First-principles data

According to r2SCAN with semicore states, an O atom (bonded to 1 Ga and 2 Zn at 1.83 to 1.94 Å) in amorphous gallium-zinc oxide (2:1 Ga:Zn) (defect-free quenched configuration #8) (remark: such values missed their lab check; a learned potential made the glass) has a C_Q (e²qQ/h) of ¹⁷O of 4.06 MHz.

At the LAK on r2SCAN geometries level, an O atom (bonded to 1 In and 2 Ga; to 3 Ga without the defect; 3.27 Å from the defect) at an O vacancy holding one H (charge -1; as H on metal; the missing O was bonded to 3 Ga; nearest metals Ga at 1.5 Å, Ga at 2.1 Å, Ga at 2.4 Å, Ga at 3.7 Å and Ga at 3.8 Å) in amorphous In-Ga-Zn-O (In:Ga:Zn = 1:4:1) (remark: such values missed their lab check; a learned potential made the glass; metals trap two of the electrons, and in HSE06 such forms are almost never as stable as charge +1) shows a C_Q (e²qQ/h) of ¹⁷O of 5.18 MHz.

At the LAK on r2SCAN geometries level, an O atom (bonded to 3 In and 1 Zn; 3.72 Å from the defect) at interstitial H (charge +1; as a hydroxyl; nearest metals In at 2.4 Å, Zn at 2.6 Å, In at 2.6 Å, In at 2.9 Å and Ga at 3.0 Å) in amorphous In-Ga-Zn-O (In:Ga:Zn = 3:1:1) (remark: such values missed their lab check; a learned potential made the glass) shows a C_Q (e²qQ/h) of ¹⁷O of -1.68 MHz.

At the r2SCAN with semicore states level, an O atom (bonded to 1 In and 3 Ga at 1.89 to 2.47 Å) in amorphous In-Ga-Zn oxide (In:Ga:Zn = 2:3:1) (defect-free, quenched sample 3) (remark: such values missed their lab check; a learned potential made the glass) shows a C_Q (e²qQ/h) of ¹⁷O of -2.39 MHz.

At the HSE06 on r2SCAN geometries level, an O atom (bonded to 3 Ga; 2.37 Å from the defect) at an O vacancy (charge 0; the missing O was bonded to 3 Ga; nearest metals Ga at 1.4 Å, Ga at 1.6 Å, Ga at 2.3 Å, In at 3.2 Å and In at 3.7 Å) in amorphous indium-gallium oxide (1:2 In:Ga) (remark: such values missed their lab check; a learned potential made the glass; includes a lasting rearrangement of the glass) shows a C_Q (e²qQ/h) of ¹⁷O of 5.62 MHz.

According to HSE06 on r2SCAN geometries, an O atom (neighbours Zn at 1.91 Å (which has 3 O), Zn at 2.00 Å (5 O), Zn at 2.04 Å (4 O), Zn at 2.20 Å (5 O); 2.49 Å from the defect) at an O vacancy holding one H (charge +1; as H on metal; the missing O was bonded to 4 Zn; nearest metals Zn at 1.8 Å, Zn at 1.8 Å, Zn at 2.0 Å, Zn at 2.4 Å and Zn at 3.1 Å) in amorphous indium-zinc oxide (1:2 In:Zn) (remark: such values missed their lab check; a learned potential made the glass) has a C_Q (e²qQ/h) of ¹⁷O of 2.80 MHz and a η$_{Q}$ of 0.30.

According to LAK on r2SCAN geometries, an O atom (bonded to 2 Ga and 1 Zn at 1.86 to 1.93 Å) in amorphous gallium-zinc oxide (5:1 Ga:Zn) (defect-free quenched configuration #7) (remark: such values missed their lab check; a learned potential made the glass) has a C_Q (e²qQ/h) of ¹⁷O of 5.08 MHz.

According to r2SCAN meta-GGA, an O atom (bonded to 4 In; 3.65 Å from the defect) at an O vacancy (charge 0; the missing O was bonded to 3 In and 1 Ga; nearest metals In at 2.0 Å, In at 2.1 Å, In at 2.1 Å, Ga at 2.3 Å and Ga at 4.0 Å) in amorphous In-Ga oxide (In:Ga = 2:1) (remark: such values missed their lab check; a learned potential made the glass; it may ionize in a larger cell) has a C_Q (e²qQ/h) of ¹⁷O of -1.89 MHz and a η$_{Q}$ of 0.14.